Calculated properties

formula; symmetry; measured; method; bulk modulus B0 [GPa]
Ag3Co(CN)6; P-31m, no. 162; bulk modulus 6.5 GPa; DFT (r2SCAN); 25
TaNS; R-3m, no. 166; -; r2SCAN+rVV10; 68
Y3FeZn; C2/m, no. 12; -; DFT (r2SCAN); 51
CuPdS2; Pmna, no. 53; -; DFT (r2SCAN); 96
ZrAuZn3; P2_1/m, no. 11; -; DFT (r2SCAN); 123
Ni2RuRh; I-4m2, no. 119; -; DFT (r2SCAN); 273
YMgPdIn; F-43m; -; DFT (r2SCAN); 76
MgGaCrO4; P4_122, no. 91; -; r2SCAN+U; 186
Pt3In7; Im-3m, no. 229; -; DFT (r2SCAN); 103
Zr6ZnBi2; P-62m; -; DFT (r2SCAN); 108
YCo2Al3; P6/mmm, no. 191; -; DFT (r2SCAN); 116
Tc2P3; C2/m, no. 12; -; DFT (r2SCAN); 195